First-principles data

Ge3Si2 (R-3m, No. 166) ((0001) in-plane biaxial strain of +3%) was studied in PET-OMAD-S (machine-learned potential) (remark: without LO-TO splitting), where its highest phonon wavenumber at q = 0 (without LO–TO splitting) equals 437 1/cm.

CaMn2Si2N (I4/mmm) was studied in PBEsol+DMFT (remark: not the ground state), where its max. long-lived d moment (PM state) equals 1.775 μB, its max. instantaneous d moment equals 2.541 μB and its quasiparticle mass enhancement equals 4.415.

the Hf-Ni-Ga compound HfNi2Ga (Immm, No. 71) was studied in LDA, where its density of states N(E) averaged over approximately E_F ± 0.4 eV equals 0.648 states/eV per atom.

Within HSE06, tantalum tungsten silicide (Ta3WSi2) (Fmm2, No. 42) is found to have a density of states N(E) averaged over approximately E_F ± 0.2 eV of 0.511 states/eV per atom.

MgCdSSe (P3m1, No. 156) (under 2 GPa) was studied in r2SCAN, where its ΔV/V_0 equals -3.345 %.

ScAuIn5 (P4/mmm) was studied in PBEsol, where its V/N equals 22.9 Å3/atom.

Mo2Ru2CoIrSi6 (Fmm2, No. 42) was studied in BEEF-vdW, where its calculated band gap equals 0.00 eV.

lanthanum copper bismuth sulfide (La2CuBiS5) (Ima2, No. 46) was studied in PBEsol, where its average high-frequency dielectric constant equals 12.62 and its static refractive index n(0) averaged over directions equals 3.552.

Y3Ru2Ga (P4/mmm) was studied in PBEsol, where its in-plane ρλ product equals 9.660 10⁻¹⁶ Ω m², its (ρλ)_c equals 18.83 10⁻¹⁶ Ω m², its Voigt-Reuss-Hill Poisson ratio ν_VRH equals 0.310, its aggregate compressional wave velocity V_P equals 4.608 km/s, its polycrystalline transverse sound velocity equals 2.418 km/s and its elastic Debye temperature θ_D equals 296.6 K.

the Pd-Cu-Ag-Sn compound Pd2CuAgSn8 (I4/mmm, No. 139) was studied in PBEsol, where its formation energy from the elements equals -0.21 eV per atom.

cesium rubidium potassium sulfide (CsRb2KS2) (P-4m2, No. 115) (uniaxial strain ε = +1.2% along [100]) was studied in PET-OMat-S+D3(BJ) (machine-learned potential), where its V/N equals 38.6 Å3/atom.

the Nb-Cu-Ag compound Nb4CuAg (P4mm, No. 99) was studied in r2SCAN, where its density of states N(E) averaged over approximately E_F ± 0.4 eV equals 0.762 states/eV per atom, its highest zone-center phonon frequency of the computed cell equals 242.9 1/cm and its energy relative to the composition-weighted average of Nb2Cu and Nb2Ag in their P4/nmm forms equals 9.590 meV/atom.